Simulation summary

wurtzite AlN (space group P63mc), Ca on Al's site, charge 0, spin 1/2, about Cs symmetry | HSE06 | total net spin on aluminum atoms -0.01 electrons | total net spin on calcium atoms 0.05 electrons | total net spin on nitrogen atoms 0.96 electrons
monoclinic hafnium oxide (space group P21/c, no. 14), Sc(Hf)–Ta(Hf), charge +1, spin 1/2, about C1 symmetry, nucleus: Ta with 7 O at 1.94 to 2.23 Å, part of the defect, 5.35 Å from the atom with the most spin | PBEsol on HSE06 geometries | integrated spin magnetization in the atom's Voronoi volume 0.000 electrons